First-principles data

Task: estimate the TASK result for La4BiAs2Te (P2/m).
Answer: computed E<sub>g</sub> 0.0 eV

Task: estimate the DFT (LDA) result for TiWO<sub>5</sub> (C2/c, No. 15).
Answer: average electron effective mass 0.64 m_e

Task: estimate the rev-vdW-DF2 result for VSn<sub>2</sub>PtTe<sub>8</sub> (P3m1, No. 156).
Answer: magnetic moment 0.1 μB/atom

Task: estimate the PET-OMAD-S (machine-learned potential) result for In<sub>2</sub>YAl<sub>2</sub>N<sub>5</sub> (I-4m2, No. 119).
Answer: stiffness matrix element C44 40.75 GPa, Poisson's ratio (Voigt–Reuss–Hill average) 0.345, longitudinal acoustic velocity (polycrystalline average) 6.366 km s⁻¹, transverse sound velocity v<sub>t</sub> of the polycrystalline aggregate 3.095 km s⁻¹ and Debye temperature from elastic constants 432.5 K

Q: What does DFT (PBEsol) give for FeCuGe (Cmcm) (on the lattice of FeCuSi)?
A: The DOS near E<sub>F</sub> (about ±0.4 eV) is 0.554 states/eV per atom and the maximum spin magnetic moment on a single atom is 1.626 μ_B.

Q: What does hybrid DFT (HSE06) give for BaCaV<sub>2</sub>O<sub>7</sub> (C2, No. 5)?
A: The computed E<sub>g</sub> is 5.0 eV.

Task: estimate the hybrid DFT (HSE06) result for Pb<sub>5</sub>S<sub>2</sub>SeTe<sub>2</sub> (I4mm, No. 107) (at 0.5 GPa).
Answer: computed E<sub>g</sub> (direct) 0.896 eV

Task: estimate the hybrid DFT (HSE06) result for BaTiRuO6 (P312).
Answer: magnetic moment 0.2 μB/atom

Task: estimate the DFT (PBEsol) result for Cs3MnO4 (I-42m) (on the lattice of Cs3ReO4).
Answer: computed E<sub>g</sub> 1.1 eV

Q: What does DFT (r2SCAN) give for InGaAl3P5 (R3m) (+3.6% biaxial strain in the (0001) plane)?
A: The atomic volume is 23 Å3/atom.

Q: What does hybrid DFT (HSE06) give for BaSr<sub>2</sub>S<sub>3</sub> (C2/m, No. 12) (remark: doubtful)?
A: The average electron effective mass is 0.42 m_e.

Q: What does DFT (PBEsol) give for VIr<sub>7</sub> (P-6m2, No. 187)?
A: The lowest zone-center optical phonon frequency (negative if imaginary) is 87.60 cm-1.